r²SCAN predicts that a Ge dangling bond (backed by two Ge and one Si) with N in place of the Ge near the interface of SiO2 on relaxed Si0.25Ge0.75(001) (in the Si₀.₂₅Ge₀.₇₅, 0.5 Å away from interface 2) (remark: one site in one model; not checked against measurements) has a passivation reaction energy (negative if exothermic) exchanging atoms with N2 molecules and Ge (Fermi level at mid-gap of Si0.25Ge0.75) of -0.05 eV.